First-principles data

triclinic SiO₂ (No. 1), under biaxial strain of +2% in the (001) plane by non-SCC DFTB (tight binding) => strain energy per atom 3.901 meV/atom, average in-plane normal stress (+ tensile, − compressive) 2.086 GPa
WMo₂S₆, two-dimensional crystal by GGA-PBE => heat of formation -0.9 eV/atom
La3Ta2N3O4 (I-4m2), -1.5% uniaxial strain along [110] by GGA-PBEsol => average DOS within approximately ±0.4 eV of the Fermi level 0.257 states/eV per atom, strain energy per atom 1.959 meV/atom, uniaxial tensile stress (negative in compression) -2.937 GPa
cubic WS₃ (No. 221), +2.4% biaxial strain in (111), no Poisson relaxation by rev-vdW-DF2 => strain energy per atom 18.80 meV/atom, average in-plane normal stress (+ tensile, − compressive) 4.688 GPa
tetragonal In₂PAs (No. 115) by GFN1-xTB (tight binding) => bulk modulus K 60 GPa
Li7TaO6 (R3) by HSE06@PBE => calculated Eg 6.5 eV
trigonal Sn₂GeSi (No. 156) by r2SCAN+rVV10 => average DOS within approximately ±0.2 eV of the Fermi level 0.121 states/eV per atom
hexagonal Ta₅VN₆ (No. 189) by SevenNet-l3i5 (machine-learned potential) => arithmetic mean of the Voigt and Reuss shear moduli 118.2 GPa, modulus of elasticity (Hill average) 315.5 GPa, elastic constant C11 444.5 GPa, elastic constant C12 303.2 GPa, elastic constant C13 190.1 GPa, elastic constant C33 594.1 GPa